tetragonal ZnIn8 (space group No. 139) was studied in r2SCAN, where its energy above the ground-state hull equals 63 meV/atom.

monoclinic VCuZn3 (space group No. 12) was studied in r2SCAN, where its energy above the ground-state hull equals 110 meV/atom.

Within r²SCAN+rVV10, monoclinic Ba3PdBi (space group No. 11) is found to have an energy above the ground-state hull of 92 meV/atom, an E_coh of 3.50 eV atom⁻¹, a total density of states (TDOS) at E_F of 0.22 per eV per atom, a Sommerfeld parameter γ from the bare DOS at E_F of 2.55 mJ/(mol K²) and a ρ_calc of 5.74 g/cc.

Within r2SCAN, Sm3ONSe2 (space group C2/m) is found to have an energy above the ground-state hull of 2 meV/atom.

triclinic IrMoSe4 (space group No. 1) was studied in r²SCAN+rVV10, where its energy above the ground-state hull equals 78 meV/atom, its E_coh equals 4.57 eV atom⁻¹, its ρ_calc equals 7.79 g/cc and its formation energy per atom including spin-orbit coupling equals -0.502 eV atom⁻¹.

Within r2SCAN, hexagonal V3Zn4 (space group No. 176) is found to have an energy above the ground-state hull of 108 meV/atom.

orthorhombic TiCoZn2 (space group No. 59) was studied in r2SCAN, where its energy above the ground-state hull equals 56 meV/atom.

Within r2SCAN, monoclinic In6Sn2Bi (space group No. 15) is found to have an energy above the ground-state hull of 77 meV/atom.

tetragonal In6SnBi (space group No. 123) was studied in r2SCAN, where its energy above the ground-state hull equals 90 meV/atom.

Within r2SCAN, MgZn2-type SmRu2 is found to have an energy above the ground-state hull of 0.0 meV/atom.

tetragonal Ba2NiRuSi2 (space group No. 115) was studied in r²SCAN+rVV10, where its energy above the ground-state hull equals 0.0 meV/atom, its E_coh equals 4.85 eV atom⁻¹, its total density of states (TDOS) at E_F equals 0.46 per eV per atom, its Sommerfeld parameter γ from the bare DOS at E_F equals 6.42 mJ/(mol K²) and its ρ_calc equals 5.10 g/cc.

Within r2SCAN, trigonal Hf2CuAuGa2 (space group No. 156) is found to have an energy above the ground-state hull of 21 meV/atom.

monoclinic MgIn3Sn (space group No. 14) was studied in r2SCAN, where its energy above the ground-state hull equals 78 meV/atom.

tetragonal SrRh2GeAs (space group No. 107) was studied in r2SCAN, where its energy above the ground-state hull equals 4 meV/atom.

BaSc3(BO3)4 (space group R32) was studied in r2SCAN, where its energy above the ground-state hull equals 48 meV/atom and its E_coh equals 6.74 eV atom⁻¹.

Within r2SCAN, cubic Rh2CoGa (space group No. 225) is found to have an energy above the ground-state hull of 8 meV/atom, a total density of states (TDOS) at E_F of 0.42 per eV per atom and a Sommerfeld parameter γ from the bare DOS at E_F of 3.96 mJ/(mol K²).

Within r2SCAN, tetragonal Sm9Sb5O5 (space group No. 85) is found to have an energy above the ground-state hull of 0.0 meV/atom and a formation energy per atom including spin-orbit coupling of -2.413 eV atom⁻¹.

tetragonal Y5AlSi2 (space group No. 140) was studied in r2SCAN, where its energy above the ground-state hull equals 18 meV/atom, its E_coh equals 4.82 eV atom⁻¹, its total density of states (TDOS) at E_F equals 0.54 per eV per atom and its Sommerfeld parameter γ from the bare DOS at E_F equals 10.24 mJ/(mol K²).

trigonal AcRhSbO6 (space group No. 163) was studied in r2SCAN, where its energy above the ground-state hull equals 35 meV/atom.

CaLa7Mn8O24 (space group P4/mmm) was studied in r²SCAN+U, where its energy above the ground-state hull equals 18 meV/atom, its total density of states (TDOS) at E_F equals 0.09 per eV per atom, its Sommerfeld parameter γ from the bare DOS at E_F equals 8.8 mJ/(mol K²) and its ρ_calc equals 6.43 g/cc.

orthorhombic NiPd5 (space group No. 65) was studied in r2SCAN, where its energy above the ground-state hull equals 12 meV/atom, its total density of states (TDOS) at E_F equals 0.86 per eV per atom and its Sommerfeld parameter γ from the bare DOS at E_F equals 12.18 mJ/(mol K²).

Within r2SCAN, monoclinic TiP4 (space group No. 15) is found to have an energy above the ground-state hull of 55 meV/atom.

Cs8I4Br3 (space group C2/m) was studied in r²SCAN+rVV10, where its energy above the ground-state hull equals 61 meV/atom, its E_coh equals 2.82 eV atom⁻¹, its ρ_calc equals 3.59 g/cc and its formation energy per atom including spin-orbit coupling equals -1.716 eV atom⁻¹.

tetragonal CoPt2Zn (space group No. 123) was studied in r2SCAN, where its energy above the ground-state hull equals 11 meV/atom, its E_coh equals 4.76 eV atom⁻¹, its total density of states (TDOS) at E_F equals 0.34 per eV per atom and its Sommerfeld parameter γ from the bare DOS at E_F equals 3.20 mJ/(mol K²).